| Crystal | Symmetry | System | Functional | Remark | Result |
|---|---|---|---|---|---|
| Al3P2Sb | P3m1, #156 | - | PET-OMAD-S (machine-learned potential) | - | incompressibility 69 GPa |
| AsFe6Ga | P-6m2, #187 | FM | DFT (PBE) | - | near-Fermi-level density of states (DOS, window half-width ≈ 0.2 eV) 0.697 states/eV per atom; spin polarisation near the Fermi level -11.75 %; maximum atom-resolved spin moment 2.291 μB |
| K5NaTe3 | P-62m | - | PET-MAD-S 1.6+D3(BJ) (machine-learned potential) | without LO-TO splitting | highest Γ-point phonon frequency 223 1/cm |
| Na2O6SbTa | Fm-3m, #225 | at 12 GPa | PET-MAD-S 1.6+D3(BJ) (machine-learned potential) | - | cell volume per atom 11.4 Å3/atom |